| Crystal | Space group | Case | Theory | Result |
|---|---|---|---|---|
| AlBN2 | - | film, in (11-20) orientation,, film thickness ~7 Å, {110}-oriented with respect to the parent cubic axes | PBEsol | a 4.931 angstrom; cell parameter along the b axis 4.952 angstrom; mean distance to the closest neighbouring atom 1.593 angstrom; geometric thickness (center to center of the outermost atoms) 5.975 angstrom |
| KTlBr2 | P-3m1 | - | PET-OMat-S (machine-learned potential) | V/N 38.4 Å³ per atom |